{"compound": "titanium-doped HfO2 in the polar Pca2_1 phase, Ti on 6.25% of cation sites", "system": "film orientation (001), biaxial strain +1%, one Hf30Ti2O64 SQS, switching path: uniform, via tetragonal", "method": "r2SCAN+rVV10", "remark": "not checked against measurements; the tetragonal structure is no minimum here, so the path may pass by others", "energy of the switched state referenced to the as-built state, dopants staying on the same sites [meV per formula unit]": 2.1, "Ps along c (ΔP/2) [μC cm⁻²]": 49.4}
{"compound": "polar orthorhombic (Pca21) HfO2 with Al on 12.5% of the cation sites and compensating vacancies on 3.12% of the O sites", "system": "film orientation (001), biaxial strain -2%, one Hf28Al4O62 SQS, switching path: uniform, via tetragonal", "method": "DFT (PBEsol)", "remark": "not checked against measurements; a more distorted form of the stress-free polar phase is lower", "energy of the switched state referenced to the as-built state, dopants staying on the same sites [meV per formula unit]": 14.5, "Ps along c (ΔP/2) [μC cm⁻²]": 39.5}